Computed values

Formula & Case & Functional & Remark & Harmonic wavenumber [cm-1] & Harmonic wavenumber with D in place of H [cm-1] \\
\hline
Si(111) slab bearing a single chemisorbed OH on every top-layer atom & band of the antisymmetric Si-O stretch of O bonded to two Si (one mode per cell) at the reacting site after the step O-H* + SiMe3(NMe2) → O-SiMe3* + HNMe2, cell area 1.2 nm² & r²SCAN+rVV10 & an idealized termination; the product may have lower forms & 1089 & 1091 \\
α-cristobalite SiO2(101) slab bearing 4.9 single silanols (≡Si-OH) per square nanometer of surface & band of the umbrella of CH3 bonded to Hf (one mode per cell) at the reacting site after the step O-H* + HfCp2Me2 → O-Hf(C5H5)2Me* + CH4, cell area 1.6 nm² & r²SCAN+rVV10 & such values missed their lab check in r2SCAN+rVV10; the product may have lower forms & 1153 & 891 \\